Computed values

| crystal | system | method | remark | result |
|---|---|---|---|---|
| low-cristobalite SiO2(101) with 4.9 single silanol groups per square nanometre | reaction O-TaCl4* + NH3 → O-TaCl3(NH2)* + HCl (co-reactant's ligand exchange; following O-H* + TaCl5 → O-TaCl4* + HCl; the grafted Ta is bonded to one O and one OH of the surface), 1.63 nm² surface cell | r2SCAN+rVV10 | - | length of the new Ta-N bond in the product 1.92 Å; length of the new H-O bond in the product 0.96 Å |
| atomic I adsorbed on Mo/Si-terminated tetragonal MoSi2(110) | - | rev-vdW-DF2 | this method missed its lab check | adsorption energy (negative if bound) -2.89 eV; formation energy (against HI(g) and H2(g)) -1.76 eV |